Calculated properties

* polar orthorhombic (Pca21) HfO2 with Mg on 3.12% of the cation sites and Ta on 6.25% of the cation sites, stress-free, one quasi-random Hf29Ta2MgO64 cell: r²SCAN+rVV10 average Bader charge per Ta atom 3.04 e, average Bader charge per Hf atom 2.73 e, average Bader charge per Mg atom 1.78 e, average Bader charge per O atom -1.36 e